Task: estimate the r2SCAN+rVV10 result for 0.8 HCl/nm² adsorbed on hydroxylated monoclinic ZrO<sub>2</sub>(-111) with an initial bridging-OH coverage of 4.5 nm⁻² (cell area 1.33 nm²) (remark: a rebuilt layer, which a real surface needn't reach).
Answer: broken back-bond count per simulation cell 3

Task: estimate the DD-PBE0 on HSE06 geometries result for Rh on Hf's site in HfZrO4 in Pc (polar orthorhombic phase, Hf and Zr in alternate (001) planes, charge 0, spin 1/2, about C1 symmetry, nucleus: Zr with 7 O at 2.08 to 2.30 Å, 3.65 Å from the atom with the most spin) (remark: hardly checked against measurements for such a metal; the isotropic part lacks core polarization).
Answer: ⁹¹Zr dipolar hyperfine term T (A∥ = a<sub>iso</sub> + 2T) -1.60 MHz